First-principles data

PBEsol gives HfZrCoSi2 (C2/m, monoclinic) a bulk modulus of 175 GPa. LDA gives Ta2VN3 (R32, rhombohedral) a bulk modulus of 382 GPa. MACE-MPA-0 (machine-learned potential) gives AgIn2PSe2 (I-4m2, tetragonal) a bulk modulus of 46 GPa. PBEsol predicts that Ca4MgAu (F-43m) has a bulk modulus of 29 GPa. EAM (force field) predicts that TiAlMo12 (P2/m, monoclinic) has a bulk modulus of 211 GPa. PET-OMat-S (machine-learned potential) predicts that Nb2WCrC2 (P4mm, tetragonal) has a bulk modulus of 260 GPa. PET-OMAD-S (machine-learned potential) predicts that Zr2NbCN2 (I4/mmm, tetragonal) has a bulk modulus of 233 GPa. HSE06 gives Tl8S2TeSe (P-1) (remark: doubtful: it relaxed to a cell whose proportions differ from the given one's by over 8%) a bulk modulus of 11 GPa. SevenNet-l3i5 (machine-learned potential) gives NbVNi6 (P-6m2, hexagonal) a bulk modulus of 221 GPa. HSE06 predicts that BeZn3Se3S (R3m) has a bulk modulus of 69 GPa. PBEsol gives Ni7PdCu4Sn4 (Pmmm, orthorhombic) a bulk modulus of 170 GPa. EAM (force field) gives NiAgCu2 (R3m, rhombohedral) a bulk modulus of 118 GPa. SevenNet-l3i5 (machine-learned potential) predicts that V10Co (C2/m, monoclinic) has a bulk modulus of 177 GPa. PET-OMat-S (machine-learned potential) predicts that Co12NiPd3 (P-6m2, hexagonal) has a bulk modulus of 177 GPa. MACE-MPA-0 (machine-learned potential) gives WMo2AlN4 (P3m1, trigonal) a bulk modulus of 216 GPa. PET-OMat-S (machine-learned potential) predicts that TiV6Mo5 (Cmmm) has a bulk modulus of 199 GPa. EAM (force field) predicts that Ti3PdNi2 (P4/mmm, tetragonal) (remark: doubtful: it relaxed to a cell whose proportions differ from the given one's by over 8%) has a bulk modulus of 130 GPa. r2SCAN gives RuPb8 (P-62m, hexagonal) a bulk modulus of 44 GPa. MACE-MPA-0 (machine-learned potential) gives Ga2Al3BSb5As (Cm, monoclinic) a bulk modulus of 55 GPa. PBEsol predicts that SrCa2Ga2 (I4/mmm, tetragonal) has a bulk modulus of 31 GPa. PBEsol gives KLuO2 (P6_3/mmc, hexagonal) a bulk modulus of 93 GPa. r2SCAN predicts that hexagonal LaCl3 (P63/m) has a bulk modulus of 36 GPa. Experimentally, it has a bulk modulus of 30.1 GPa. PBE0 predicts that Zr2Pt2GeSi (R3m, rhombohedral) has a bulk modulus of 167 GPa. SevenNet-0 (machine-learned potential) predicts that Ti7AlO12 (P1, triclinic) has a bulk modulus of 183 GPa.